Simulation summary

When a sheet of SnO is calculated with vdW-DF-cx, the E_vac − E_VBM is 5.52 eV.

When VTi3O8 (P-4m2, No. 115) (-3% uniaxial strain along [001]) is calculated with DFT (PBE), the largest single-site spin moment (m_max) is 0.935 Bohr magnetons, the strain energy E_s is 3.740 meV/atom and the uniaxial stress (+ tensile, − compressive) is -3.289 GPa.

We ran DFT (PBE) on Al4Te2SeS (Pm, No. 6) (+1% biaxial strain in the (100) plane, other dimensions held) and found that its average nearest-neighbor distance is 2.510 angstrom, its shortest Al–neighbor distance in the first coordination shell is 2.348 angstrom and its longest center-to-vertex distance in the Al coordination polyhedron is 2.694 angstrom.

We ran PET-MAD-S 1.6 (machine-learned potential) on SrHfO3 (Imma) (-3% biaxial strain in the (001) plane) and found that its strain energy E_s is 24.55 meV/atom and its avg. in-plane stress (+ = tension) is -10.02 GPa.

When In2ScYN4 (Cm, No. 8) (+4.5% shear strain between [001] and [010]) is calculated with DFT (r2SCAN), the average nearest-neighbor distance is 2.276 angstrom, the shortest In–neighbor distance in the first coordination shell is 2.274 angstrom and the longest center-to-vertex distance in the In coordination polyhedron is 2.426 angstrom.

When Zr2HfSiO8 (I-4, No. 82) is calculated with DFT (PBE), the cell volume per atom is 10.9 A^3/atom.

When YNaF4 (R-3m, No. 166) (on the lattice of NaScF4) is calculated with DFT (PBEsol), the lowest zone-centre optic mode frequency (negative when imaginary) is 121.5 cm⁻¹, the average high-frequency dielectric constant is 2.319, the orientationally averaged refractive index in the long-wavelength limit is 1.523 and the linear birefringence (e-ray index minus o-ray index) is 0.016.

When TiPdS4 (P2/m) (on the lattice of HfPdS4) is calculated with rVV10, the G_H is 16.68 GPa, the isotropic Young's modulus in the Voigt–Reuss–Hill (VRH) scheme is 41.05 GPa and the polycrystalline Poisson's ratio ν (Hill average) is 0.231.

When WIrO4 (P-6m2) is calculated with PBE+U, the density of states N(E) averaged over approximately E_F ± 0.2 eV is 0.957 states/eV per atom.

When CrTaBe4 (P6_3/mmc, No. 194) is calculated with DFT (PBE), the largest single-site spin moment (m_max) is 0.000 Bohr magnetons.

We ran hybrid DFT (HSE06) on half-Heusler ScPtSb (F-43m) and found that its calculated energy gap is 0.93 eV.

When GaAlSc2O6 (Cm, No. 8) (+1.2% biaxial strain in the (010) plane) is calculated with DFT (PBE), the electron effective mass is 0.54 m₀.